{"formula": "Hf3Si3N8", "sg": "R3", "xc": "MACE-MPA-0 (machine-learned potential)", "lowest zone-centre optic mode frequency (negative when imaginary) [cm⁻¹]": 79.24}
{"formula": "PbSi4Ge5", "sg": "R3m", "xc": "DFT (PBE)", "atomic volume [Å³/atom]": 24.6}